Simulation summary

When P on Zn's site in wurtzite ZnO (P63mc) (in the growth that favours it most, with chemical potentials relative to the elements of -0.73 eV for P and 0 eV for Zn) is calculated with r²SCAN with HSE06 band edges (remark: an unsure finite-size correction; not checked against measurements), the formation energy with Fermi level at valence band top (charge +3) is -5.29 eV and the formation energy with Fermi level in mid gap is -1.48 eV.
When the etch step *Hf + *OH + HF(g) + HF(g) → *Hf-F + HF(g) + H2O(g) (HF turning OH into H2O, with a second HF as the proton's relay) on aminated monoclinic HfO₂(001) surface carrying 3.8 μ-NH₂ and 3.8 μ-OH groups per nm² (in-plane supercell area: 1.06 nm2) is calculated with HSE06-D3(BJ)//r²SCAN+rVV10 (remark: not checked against measurements; no saddle was found; other bonds change too; the surface is metastable, as it has a lower form), the overall barrier (largest rise from any state to a later one, desorption included) is 1.84 eV.
We ran hybrid DFT (HSE06) on Te_Ga defect in a free-standing GaTe monolayer (remark: not checked against measurements) and found that its formation energy when neutral (from solid Te and solid Ga) is 2.44 eV, its formation energy when neutral (Ga-rich) is 3.37 eV and its formation energy when neutral (Te-rich) is 1.51 eV.
When an O atom (bonded to 1 In and 2 Ga at 1.86 to 2.22 Å) in a-InGaZnO₄ obtained at a quenching rate of 270 K ps⁻¹ (undefected host, quenched structure no. 4) is calculated with LAK on r²SCAN geometries (remark: such values missed their lab check; a learned potential made the glass), the quadrupole coupling C_Q of ¹⁷O is 4.94 MHz.
When migration of the Re_Mo–V_Mo pair in Mo (path: the lowest for long-range travel) is calculated with RPBE, the migration barrier is 1.49 eV.
We ran r²SCAN+rVV10 on an O dangling bond (backed by two Al) near the interface of amorphous Al2O3 on monolayer WSe2 (1.3 Å into the amorphous Al2O3 from interface 1) (remark: one site in one model; shallow levels aren't counted; a metastable neutral radical may be missing) and found that its stable charge across the gap of monolayer WSe2 is -1 e.
We ran r²SCAN on r²SCAN+rVV10 geometries on a surface Ru atom (bonded to H and 9 Ru; level with the adsorbate-free surface's top heavy atom; one of 2 alike) beside the adsorbed product of the step Ru(EtCp)2 → C14H17Ru* + H* (Ru(EtCp)2 dissociates at a C-H bond of an ethyl's CH3) on pristine ruthenium (0001) substrate (surface coverage 0.99 nm⁻²) (remark: the product may have lower forms) and found that its Bader charge of Ru (ground state) is 0.00 e and its Bader charge of Ru (with the core hole, counting its charge) is -0.28 e.
When C segregated at the Σ9 (114)[1-10] symmetric tilt grain boundary in fcc Ir (most stable interstitial site, solute coverage of 1 atom per 1.25 nm²) is calculated with DFT (r2SCAN) (remark: this method missed its lab check), the segregation energy from an interstitial site in bulk Ir (negative if bound) is -1.83 eV.
We ran a collision-limit estimate on CCSD(T)//PBE0-D3(BJ) on the gas-phase reaction Cu(acac)(py) → Cu(acac) + pyridine (acac: acetylacetonato, py: pyridine) (remark: not checked against measurements) and found that its log10 of an upper bound on the high-pressure rate constant in s⁻¹ (200 °C) is 3.0, its log10 of an upper bound on the high-pressure rate constant in s⁻¹ (300 °C) is 5.7 and its log10 of an upper bound on the high-pressure rate constant in s⁻¹ (400 °C) is 7.6.
We ran ωB97M-V//ωB97X-D3(BJ) on gaseous Mo(C6H6)(CO)⁻ (anion of: (benzene)(carbonyl)molybdenum) and found that its ground-state spin multiplicity is 2.
When gaseous ZrI2⁻ (anion of: zirconium diiodide) is calculated with ωB97M-V//ωB97X-D3(BJ) (remark: a ground state's spin is unsure), the ground-state spin multiplicity is 2.
When a random distribution of H on the N sublattice of ZrN (Fm-3m) (5.8 defects per 100 lattice sites, i.e. 12% of the N sublattice) is calculated with LDA on PBEsol geometries, the density of states at the Fermi level is 0.33 states/(eV atom).
When the gas-phase dissociative electron attachment e⁻ + TeHBr → TeH + Br⁻ is calculated with B2GP-PLYP-D3(BJ)//ωB97X-D3(BJ) (remark: not checked against measurements), the thermochemical threshold energy at 0 K is -1.25 eV.
When the reaction AlH3F* → AlH2F* + H* on Al/Rh-terminated RhAl(110) is calculated with rev-vdW-DF2 (remark: this method puts whole depositions too far uphill), the reaction energy (each species adsorbed separately) is -0.31 eV.
When F on O's site in amorphous In-Ga-Zn oxide (In:Ga:Zn = 4:2:3) (at an O site originally bonded to In at 2.05 Å, In at 2.10 Å, In at 2.11 Å) is calculated with HSE06 (relaxed in HSE06) (remark: a learned potential made the glass; not checked against measurements; one site in one model), the reaction energy of filling the O vacancy (negative if favourable) (from ½F2, charge 0 when empty and +1 when filled, Fermi level at the conduction band minimum) is -4.14 eV and the reaction energy of filling the O vacancy (negative if favourable) (from ½F2, charge +2 when empty and +1 when filled, Fermi level at the conduction band minimum) is -4.65 eV.
We ran PW6B95-D3(BJ)//ωB97X-D3(BJ) on the reactant complex of the gas-phase reaction Si(CH3)3(NHSi(CH3)3) + B(OH)(OSiH3)2 → Si(CH3)3(OB(OSiH3)2) + Si(CH3)3(NH2) (singlet; second reactant: a molecular model of boron's hydroxyl; surface modeled: silica) (remark: not checked against measurements) and found that its enthalpy at 298 K relative to the separated reactants is -33.1 kJ/mol.
When P at the S position (P_S) in 1T-HfS₂ (P-3m1) is calculated with r²SCAN+rVV10 (remark: this charge state isn't settled), the distance from the P atom to its nearest neighbour, S (charge +3) is 2.14 Å, the displacement of the P atom from the lattice site (charge +3) is 1.69 Å, the distance from the P atom to its nearest neighbour, Hf (charge 0) is 2.58 Å and the displacement of the P atom from the lattice site (charge 0) is 0.06 Å.
When the gas-phase reaction CoCp(CO) + C6H5OH → CoH(OC6H5)Cp(CO) (second reactant: a molecular model of a phenolic hydroxyl; surface modeled: an oxidised carbon mask, or a resist) is calculated with ωB97M-V//ωB97X-D3(BJ), the Eckart tunneling factor at the highest transition state (100 °C, singlet path) is 2.9, the Eckart tunneling factor at the highest transition state (200 °C, singlet path) is 1.9, the Eckart tunneling factor at the highest transition state (300 °C, singlet path) is 1.5 and the Eckart tunneling factor at the highest transition state (400 °C, singlet path) is 1.4.
When adsorbed C2 on Al-terminated θ-CuAl₂(001) is calculated with optB88-vdW//rev-vdW-DF2 (remark: the same calculation in rev-vdW-DF2 missed its lab check), the formation energy (against CH4(g) and H2(g)) is 3.50 eV.
When Ca(C₅H₇O₂)(H₂O)₅⁺ (aq) (pentagonal bipyramidal, singlet, ligand bound by 2 carbonyl O; ligand, in any protonation state: acetylacetonate) is calculated with B3LYP-D4/C-PCM with no outer waters, the highest harmonic wavenumber is 3852 cm-1.
When yttrium- and gallium-doped Pca2_1 Hf₀.₅Zr₀.₅O₂ with the two dopants on 3.12% and 3.12% of the cation sites respectively and 1.56% of the O sites vacant for charge compensation (fully relaxed, one Hf₁₅Zr₁₅YGaO₆₃ special quasirandom structure (SQS), single-domain, x_1 along the long axis and x_3 along P, with P referenced to fluorite) is calculated with r²SCAN+rVV10 (remark: not checked against measurements), the elastic constant C44 is 80 GPa, the elastic constant C55 is 78 GPa and the elastic constant C66 is 117 GPa.
We ran RPBE//rev-vdW-DF2 on SiCl₂F₂ adspecies on the Si-terminated (011) surface of IrSi (cell axes b < a < c) (remark: the same calculation in rev-vdW-DF2 missed its lab check) and found that its adsorption energy (negative if bound) is 0.23 eV and its formation energy (against HF(g), SiH4(g), HCl(g) and H2(g)) is -3.46 eV.
When the reaction Mo(NMe2)4 → Mo(NMe2)3* + NMe2* (with one of the surface's O pulled off it and onto the Mo; Mo(NMe2)4 = tetrakis(dimethylamido)molybdenum) on a-MoO₃ surface (4.1 OH nm⁻²) representing the native oxide of molybdenum (A = 1.46 nm², P = 10 Pa) is calculated with transition-state theory on optB88-vdW//r²SCAN+rVV10 (remark: r2SCAN+rVV10 missed its lab check on sticking probabilities; from a constrained structure, not a true saddle; its electronic state is in doubt; one patch of a glass that a learned potential made; other bonds change too; with estimated vibrations), the log10 of the net rate per site in s⁻¹, ignoring competing reactions (150 °C) is -10.9, the log10 of the net rate per site in s⁻¹, ignoring competing reactions (250 °C) is -6.4, the log10 of the net rate per site in s⁻¹, ignoring competing reactions (350 °C) is -3.4 and the log10 of the net rate per site in s⁻¹, ignoring competing reactions (450 °C) is -1.3.
When the removal of one surface atom as AlF3(g) on initially bare AlN(10-10) surface at HF coverage of 3.2 nm⁻² (in-plane supercell area: 0.93 nm2) is calculated with RPBE//r²SCAN+rVV10 (remark: not checked against measurements; an upper bound), the removal energy (at the easiest site found, with any ligands taken from the surface) is 6.03 eV.